According to LAK on r2SCAN geometries, an In atom (neighbours O at 2.07, 2.08, 2.15 and 2.17 Å; nearest metal Zn at 2.91 Å; 4.4 Å from the defect) at an O vacancy (charge +1; the missing O was bonded to 2 In and 1 Ga; nearest metals In at 2.0 Å, In at 2.1 Å, Ga at 2.3 Å, Ga at 3.5 Å and In at 3.8 Å) in a-InGaZnO$_{4}$ obtained at a quenching rate of 270 K ps⁻¹ (remark: a learned potential made the glass; this form is never the stable one in HSE06) has a local s spin magnetization inside the PAW sphere of 0.006 electrons, a n$_{p}$↑ − n$_{p}$↓ within the atomic PAW sphere of 0.002 electrons and a d component of the site-projected spin magnetisation (PAW sphere) of 0.000 electrons.
At the B2GP-PLYP-D3(BJ)//ωB97X-D3(BJ) level, the gas-phase dissociative electron attachment e⁻ + Ge(dmamp)2 → Ge(dmamp) + dmamp⁻ (dmamp: 1-dimethylamino-2-methyl-2-propoxo) (remark: not checked against measurements) shows a thermochemical threshold at 0 K of 2.27 eV.